compound & case & functional & remark & result \\
\hline
bare W(110) & reaction MoCl5 → MoCl4* + Cl* at a full inhibitor layer of butanal (bound by butanal → C4H7O* + ½ H2; 4.0 per nm²), less one molecule per cell,, 1.48 nm² cell, gas at 10 Pa & transition-state theory on r2SCAN+rVV10 & not checked against measurements; other bonds change too; the inhibitors move aside, over an unknown barrier; the product can fall back, so it assumes a further step that takes 1 s; with estimated vibrations & log₁₀ of the net reaction rate per surface site (s⁻¹) at 250 °C, side reactions ignored -7.2; log₁₀ of the net reaction rate per surface site (s⁻¹) at 400 °C, side reactions ignored -5.4; log₁₀ of the net reaction rate per surface site (s⁻¹) at 550 °C, side reactions ignored -4.2 \\
bare Cu(111) & bis(cyclopentadienyl)dimethylhafnium adsorbed on a full inhibitor layer of pyridine (bound by pyridine → C5H4N* + ½ H2; 4.7 per nm²), less one molecule per cell,, 1.48 nm² cell & transition-state theory on rev-vdW-DF2//r2SCAN+rVV10 & not checked against measurements; with estimated vibrations & log10 of the molecular desorption rate constant in s⁻¹ at 150 °C 12.0 \\